According to PBEsol, a (001)-oriented orthorhombic ScGe<sub>3</sub> surface (space group Cmcm) (5.7-Å-thick slab) has a surface energy σ of 1.25 J/m^2. At the HISS level, the (010) surface of ZnP2 (space group Pna21) (5.1 Å film) (remark: doubtful: it includes the strain energy of another functional's geometry) shows a surface energy σ of 1.21 J/m^2. At the HSE06 level, a (001)-oriented tetragonal Ti<sub>6</sub>CN<sub>2</sub> surface (space group P4<sub>2</sub>/mnm) (4.6-Å-thick slab) (remark: doubtful: it includes the strain energy of another functional's geometry) shows a surface energy σ of 2.86 J/m^2. According to BEEF-vdW, a (100)-oriented tetragonal ZnHfMg surface (space group P4/nmm) (9.6-Å-thick slab) has a surface energy σ of 1.33 J/m^2. At the r²SCAN level, the (001) surface plane of monoclinic bismuth tetroxide (BiO<sub>2</sub>) (space group C2/c) (9.3-Å-thick slab) shows a surface energy σ of 1.26 J/m^2. At the PBEsol level, a (10-10)-oriented trigonal Cu<sub>2</sub>IrMg<sub>3</sub> surface (space group P-3m1) (7.6-Å-thick slab) shows a surface energy σ of 1.42 J/m^2. At the PBEsol level, a (110)-oriented monoclinic InAu<sub>5</sub> surface (space group P2/m) (11.4-Å-thick slab) (remark: doubtful: the cells may differ in a second way, such as a distortion that only some of them made, so their differences needn't come from the stated change) shows a surface energy σ of 0.84 J/m^2. At the r²SCAN+SOC level, a (101)-oriented tetragonal CuZr<sub>4</sub>Sc surface (space group P4/mmm) (12.3-Å-thick slab) (remark: doubtful: it includes the strain energy of another functional's geometry) shows a surface energy σ of 1.78 J/m^2.